an isolated slab with 5 metal-atom layers built from bulk P42/nmc HfO2 in the (101) orientation (indexing cell 3.6 Å × 3.6 Å × 5.2 Å, HCl uptake of 1 per 45 Å² per side) was studied in r2SCAN+rVV10 (remark: not checked against measurements), where its mean d(cation–Cl) for 1-coordinate Cl at the surface equals 2.43 Å, its average Bader charge q(Cl) at surface sites with 1 nearest-neighbour cation equals -0.67 e, its average surface M–O_3c bond length equals 2.14 Å, its mean net Bader charge of surface O coordinated to 3 metal atoms equals -1.33 e, its average surface M–O_4c bond length equals 2.17 Å and its mean net Bader charge of surface O coordinated to 4 metal atoms equals -1.32 e.

Substitutional silicon on the sulfur site (SiS) in rhombohedral moly disulfide (site 3a, first coordination shell 3 × Mo, average site–Mo distance 2.40 Å) was studied in HSE (remark: a lower state may be missing), where its E(0/−1) - E_VBM equals 0.33 eV and its E_CBM - E(0/−1) equals 1.01 eV.

H2O on an otherwise clean Al(111) surface (molecular adsorption, coverage 0.91 nm⁻²) was studied in RPA@PBEsol//r2SCAN+rVV10 (remark: not checked against measurements), where its ΔE_ads (negative means binding) equals -0.23 eV.

Within r2SCAN-D4//ωB97X-D3(BJ), the gas-phase ion-pair formation e⁻ + MeNO2 → CH2NO2⁺ (rearranged) + H⁻ + e⁻ (parent molecule: nitromethane) (remark: not checked against measurements) is found to have an Eth (thermochemical, 0 K) of 12.75 eV.

The initial uptake of HfCl4 after the inhibitor 1,2,4-triazole (100 Pa; a layer with a one-molecule gap in each cell wherever it stays) on bare W(110) versus amorphous Si3N4 with 4.3 NH2 and 4.3 NH per nm² (precursor at 10 Pa) was studied in transition-state theory on r2SCAN+rVV10 (no better than guessing on published processes) (remark: this method missed its lab check on sticking probabilities; first steps on ideal surfaces, not a film's selectivity; one patch of a glass that a learned potential made; the slab has a lower form; this approach missed its lab check on selectivity; uptake on Si3N4 may be too high; uptake on W(110) may be too high), where its log10 of the relative uptake rate on W(110) versus Si3N4 at 150 °C equals 0.0, its log10 of the relative uptake rate on W(110) versus Si3N4 at 250 °C equals 0.0 and its log10 of the relative uptake rate on W(110) versus Si3N4 at 350 °C equals 0.0.

The removal of one surface atom as H2O(g) on rearranged form of amorphous Al2O3 with F, after adsorbing 3.6 HF per nm² (1.11 nm² cell) was studied in HSE06//r2SCAN+rVV10 (remark: not checked against measurements; a rebuilt layer, which a real surface needn't reach; an upper bound; one patch of a glass that a learned potential made), where its minimum removal energy over the sites sampled, any ligands coming from the surface equals 1.45 eV.

Within HSE06 + Boltzmann transport with a constant mean free path, potassium graphite (KC8) (structure optimized with r2SCAN, axes chosen so that c > b > a) (remark: the same calculation in r2SCAN missed its lab check; so anisotropic that a polycrystal's value can lie far from the mean) is found to have a single-band carrier concentration at 295 K from the absolute value of the mean RH of 0.997 ×10²² cm⁻³ and a Hall mobility at 295 K normalized to a 1 nm mean free path of 3.07 cm²/Vs.

The reaction Si3H8(g) → Si2H5* + SiH3* (dissociative adsorption) at two neighbouring rebonded atoms at a step's foot (bare Si and bare Si) on stepped Si(001)-(2×1) with rebonded SB steps, H-terminated except at the reaction site (slab model with a 4.73 nm² lateral cell) was studied in HSE06-D3(BJ)//r2SCAN+rVV10 (remark: r2SCAN+rVV10 missed its lab check on barriers; a barrierless path may exist), where its activation energy from the adsorbed state equals 0.20 eV, its ETS − E(separated reactants) equals -0.61 eV, its backward reaction barrier equals 2.50 eV and its overall activation energy, largest rise from any state to a later one equals 0.20 eV.

Within r2SCAN + Boltzmann transport, Mo/Si-terminated A15 Mo3Si(100) under a thin melt-quenched Al2O3 layer (film areal density 52×10¹⁴ cm⁻², averaged over 2 structural models, A = 95 Å²) (remark: this method missed its lab check on pure metals; a learned potential made the layer) is found to have a diffusivity of surface scattering, 1 - p (0 if perfectly specular) of 0.553, a direction-averaged (ρ − ρ_bulk)·d per surface of a thick film of 11.03 μΩ cm nm, a surface-scattering resistivity × thickness per surface of a thick film, for transport along the more conductive of two perpendicular surface axes of 10.96 μΩ cm nm and an additional resistivity × thickness (Δρ·t) due to one surface of a thick film, with current flowing along the higher-resistance of two perpendicular surface axes of 11.10 μΩ cm nm.

solid Ba(C2H12B2N)2(dme) (C2H12B2N has SMILES [BH3-][N+]([BH3-])(C)C) (molecules joined by long bonds, space group P21/c, 4 formula units per primitive cell) was studied in r2SCAN-D4//rev-vdW-DF2 (remark: the same calculation in rev-vdW-DF2 missed its lab check on differences between like compounds), where its ΔE_sub (static, no vibrations) equals 172.1 kJ/mol, its latent heat of sublimation at 298 K, estimated by subtracting 2RT from the static energy equals 167.1 kJ/mol and its dispersion component (D4) of the static energy of sublimation equals 72.4 kJ/mol.

Within r2SCAN+rVV10, P42/nmc ZrO2 containing 12.5 cation% Y, 6.25 cation% Ti and compensating vacancies on 3.12% of O sites (fully relaxed Zr26Y4Ti2O62 supercell, one special quasi-random structure) (remark: the tetragonal cell is distorted, and is tetragonal only on average; the cell is held, and may deform if free) is found to have an effective polar phonon frequency of 255 cm^-1.

RuO(CH2CHCHCH2)(a) → Ru(CH2CHCHCH2)(a) + O(a) on the Ru(10-15) facet was studied in r2SCAN+rVV10//rev-vdW-DF2 (remark: the same calculation in rev-vdW-DF2 missed its lab check; a bond is so stretched that an adsorbate may be little more than its pieces), where its activation barrier relative to the adsorbed reactant equals 0.31 eV.

An O atom (bonded to 1 In, 1 Ga and 2 Zn; 2.81 Å from the defect) at an O vacancy (charge +2; the missing O was bonded to 3 In and 1 Zn; nearest metals In at 2.2 Å, Zn at 2.3 Å, In at 2.4 Å, In at 2.6 Å and Ga at 3.1 Å) in non-crystalline InGaZnO4 was studied in r²SCAN (remark: such values missed their lab check; a learned potential made the glass), where its ¹⁷O NMR quadrupolar coupling parameter C_Q equals -2.94 MHz and its electric-field-gradient (EFG) asymmetry η equals 0.64.

wurtzite Al0.75Sc0.25N with Y on 16.7% of the cation sites ((0001) film at +3% biaxial strain, one quasi-random Al28Sc12Y8N48 cell) was studied in r2SCAN+rVV10, where its average effective coordination number of N equals 3.6 and its d_mean(N), bond length equals 1.998 Å.

Within RPBE + defect scattering theory, manganese on a lattice site (MnMo) in molybdenum [Im-3m, No. 229] (remark: it's magnetic in only some functionals) is found to have a dρ_0/dc (c → 0) of 3.62 μΩ cm per at.%.

the reaction cyclo[CH2CH2CH2CH2CH2]* → cyclo[CH2CH2CH2CH2CH]* + H* on Si-terminated NiSi2(111) was studied in harmonic transition-state theory on r2SCAN+rVV10//rev-vdW-DF2 (remark: the same calculation in rev-vdW-DF2 missed its lab check on barriers), where its log10(k1/s⁻¹), forward step, T = 200 °C equals -1.3, its log10(k1/s⁻¹), forward step, T = 300 °C equals 0.9, its log10(k1/s⁻¹), forward step, T = 400 °C equals 2.5, its log10 of the reverse reaction rate per site in s⁻¹ at unit coverages and 300 °C equals -4.2 and its log10 of the reaction probability per gas-surface collision at 300 °C equals -11.6.

Within PBEsol on r2SCAN geometries, the recoil ejection of CuCl from the surface of initially clean Cu(110) with 1.4 Cl atoms added per nm² (kick along the outward normal to the group CuCl as a whole with ligands that it shared with its neighbours, which has 7 Cu-Cu and 1 Cl-Cu bonds to the surface and whose Cu lies 1.83 Å below the highest atom, 0.72 nm² cell at 0 K) (remark: the same calculation in r2SCAN missed its lab check on differences between elements' cohesive energies) is found to have an unrelaxed removal energy of neutral CuCl (all atoms fixed) of 4.48 eV.

the reaction C2H5* → CH3* + CH2* on Si/Ti-terminated Ti5Si3(0001) was studied in optB88-vdW//rev-vdW-DF2 (remark: not checked against measurements; the program warned about an electronic state; its magnetic state may differ from rev-vdW-DF2's), where its ΔrE for separately adsorbed species equals -0.53 eV.

Within DD-PBE0 on HSE06 geometries, Ni on Si's site in 4H-SiC [P63mc] (4H polytype, charge 0, spin 1, on the hexagonal site of Si, about Cs symmetry, nucleus: Si with 4 C at 1.87 to 1.89 Å, 3.11 Å from the atom with the most spin, mean of 2 alike) (remark: the isotropic part lacks core polarization) is found to have an isotropic hyperfine constant a(²⁹Si) of -7.41 MHz and an axial spin-dipolar term b of the ²⁹Si A-tensor (A∥ = a_iso + 2b) of -0.81 MHz.

gaseous AlH3(OMe2)⁺ (doublet, cation of: (dimethyl ether)trihydridoaluminium) was studied in ωB97X-D3(BJ), where its q_Hirshfeld(Al) equals 0.60 e, its minimum Hirshfeld atomic charge among terminal H atoms on the central Al equals -0.10 e, its highest Hirshfeld atomic charge of a terminal hydrogen bound to the central aluminum equals 0.01 e, its Hirshfeld charge on the dimethyl ether ligand equals 0.49 e, its Hirshfeld atomic spin population of aluminum equals 0.30 and its minimum Hirshfeld spin population ρs among H atoms bonded only to the central Al equals 0.00.

The model's 2 O atoms bonded to two Zr in the amorphous ZrO2 in a stack of a-ZrO2 on a-SiO2 was studied in PBEsol on HSE06 geometries (remark: atoms' shifts narrowly missed their lab check; one small model of the interface), where its ⟨ΔEB⟩ of O 1s (initial state, zero at the mean line inside the amorphous ZrO2) equals -0.34 eV, its initial-state O 1s XPS shift (minimum, referenced to the average peak position inside the amorphous ZrO2 film) equals -0.52 eV and its highest initial-state O 1s binding energy shift with respect to the average inside the a-ZrO2 equals -0.16 eV.

Within r2SCAN+rVV10, the band of the antisymmetric C-H stretch of CH3 bonded to N (the 4th highest in wavenumber of 4 such; 4 modes per cell) at the reacting site after the step Hf(NEtMe)4 → Hf(NEtMe)3* + NEtMe* on bare α-quartz SiO2(0001), closed by siloxane bridges (computational cell 1.4 nm² in area) (remark: such values missed their lab check in r2SCAN+rVV10; the product may have lower forms) is found to have an intensity-weighted mean harmonic frequency of 2976 cm^-1, a ν_anh (Morse estimate) of 2845 cm^-1 and an ω_harm (D in place of H) of 2203 cm^-1.

Within r²SCAN, a vacancy of O next to a vacancy of Si in Si2N2O [Cmc21] (charge -2) (remark: the vacancy's electrons may be shared out unevenly) is found to have an average partial charge from Bader analysis of 2 nitrogen atoms 2.2 Å away from the defect center of -2.21 e, a N Bader charge (one atom, 2.3 Å from the defect center) of -2.21 e, a Si Bader charge (one atom, 2.8 Å from the defect center) of 2.95 e, a Si Bader charge (one atom, 3.0 Å from the defect center) of 3.10 e, an average partial charge from Bader analysis of 2 silicon atoms 3.2 Å away from the defect center of 3.10 e and an average partial charge from Bader analysis of 3 nitrogen atoms 3.3 Å away from the defect center of -2.29 e.

the gas-phase ion-pair formation e⁻ + ZrCl4(NCMe) → ZrCl4⁻ + MeCN⁺ + e⁻ (NCMe: acetonitrile) was studied in ωB97M-V//ωB97X-D3(BJ) (remark: not checked against measurements), where its Eth (thermochemical, 0 K) equals 10.90 eV.